DFT results

Q: What does HSE06+BSE give for a 2D slab of AuHS (No. 39) (number of layers: 1)?
A: The binding energy of the lowest direct exciton is 0.897 eV and the energy of the lowest bright exciton is 2.083 eV.

Task: estimate the HSE06+BSE result for a sheet of PdSnSe4 (C2/m) (1 layer).
Answer: binding energy of the lowest direct exciton 0.492 eV

Q: What does HSE06+BSE give for Au$_2$AsPO$_8$ (No. 81)?
A: The binding energy of the lowest direct exciton is 1.583 eV and the energy of the lowest bright exciton is 2.077 eV.

Q: What does HSE06+BSE give for a sheet of GaAlSeS (P3m1) (1 layer)?
A: The binding energy of the lowest direct exciton is 0.601 eV and the energy of the lowest bright exciton is 2.634 eV.